Calculated properties

[LAK on r2SCAN geometries] low-density a-InGaZnO4 model with ρ = 5.53 g·cm⁻³, Ga atom (bonded to 4 O; 3.71 Å from the defect) at interstitial H (charge +1; as a hydroxyl; nearest metals Zn at 2.6 Å, In at 2.7 Å, In at 2.8 Å, Ga at 3.2 Å and Ga at 3.2 Å) (remark: such values missed their lab check; a learned potential made the glass; includes a lasting rearrangement of the glass): quadrupole coupling C_Q of ⁷¹Ga = 14.7 MHz